Task: estimate the DFT (PBEsol) result for a (110) slab of SnCaSr (#216) (film 10.9 angstroms in thickness).
Answer: surface energy per unit area 0.60 J/m²

Q: What does HSE06 hybrid DFT give for a (100) slab of Ge2C (#119) (film 7.0 angstroms in thickness)?
A: The calculated band-gap energy is 0.00 eV.

Q: What does DFT-LDA give for Pt3Rh2Ir2Fe2 (#8) (remark: not the ground state)?
A: The net magnetic moment μ is 0.61 Bohr magnetons per atom.

Task: estimate the TPSS result for an ultrathin sheet of ordered Sb2S1.5Te1.5 (#10) (3-layer) (remark: doubtful: the cells may differ in a second way, such as a distortion that only some of them made, so their differences needn't come from the stated change).
Answer: electron affinity (EA) 4.83 eV

Task: estimate the MS-B86bl result for a neutral Mn vacancy in MnFeCo2 (I-4m2) (32-atom cell).
Answer: D(E) averaged from about 0.4 eV below to about 0.4 eV above EF 0.896 states/eV per atom, spin polarization near EF -21.93 %, total spin magnetic moment of the cell 42.53 Bohr magnetons and largest local magnetic moment (spin contribution) 2.443 Bohr magnetons

Q: What does r2SCAN meta-GGA give for Sc2BiO (P4/nmm)?
A: The lattice parameter along the a axis is 4.223 Å and the cell parameter along the c axis is 8.411 Å.

Task: estimate the HSE06 hybrid DFT result for IrCo7Ti8 (#139) (remark: doubtful: it includes the strain energy of another functional's geometry).
Answer: E_f -0.63 eV atom⁻¹

Task: estimate the SCAN+rVV10 result for a thin (0001)-oriented layer of Y2Mg4Ca3 (≈10-Å-thick layer with the outermost Ca substituted by Ba, indices in the ordered crystal's lattice basis).
Answer: WF 1.92 eV

Q: What does DFT-LDA give for Ir substituting for Si (Ir_Si) in chalcopyrite MgSiP2 (substituted fraction x = 1/10) (remark: doubtful: it includes the strain energy of another functional's geometry)?
A: The ΔE_sub is 1.77 eV.

Q: What does r2SCAN meta-GGA give for a (010) slab of CoRu2Mn3As3 (#38) (film 16.5 angstroms in thickness)?
A: The WF is 4.23 eV.

Q: What does r2SCAN meta-GGA give for the (111) surface of Co (Fm-3m) (8.0 Å film)?
A: The D(E) averaged from about 0.2 eV below to about 0.2 eV above EF is 0.739 states/eV per atom, the spin polarization near EF is -65.66 %, the largest local magnetic moment (spin contribution) is 1.956 Bohr magnetons and the orbital magnetic moment of the most magnetic element is 0.076 Bohr magnetons.

Q: What does r2SCAN meta-GGA give for a (001) slab of GaRu2V2 (#63) (film 8.3 angstroms in thickness)?
A: The D(E) averaged from about 0.2 eV below to about 0.2 eV above EF is 0.795 states/eV per atom.

Task: estimate the DFT (PBEsol) result for a (11-20) slab of HfPbO3 (#148) (film 11.0 angstroms in thickness).
Answer: electron affinity (EA) 2.65 eV

Task: estimate the MACE-MPA-0 (machine-learned potential) result for a (11-20) slab of Y2C (#164) (film 5.3 angstroms in thickness).
Answer: surface energy per unit area 1.16 J/m²

Q: What does r²SCAN+D3(BJ) give for Sb2Se5 (#12)?
A: The E_f is -0.10 eV atom⁻¹.

Q: What does HSE06 hybrid DFT give for Na substituting for Nb (Na_Nb) in A15 Nb3Ge (substituted fraction x = 1/24) (remark: doubtful: it includes the strain energy of another functional's geometry)?
A: The ΔE_sub is 2.28 eV.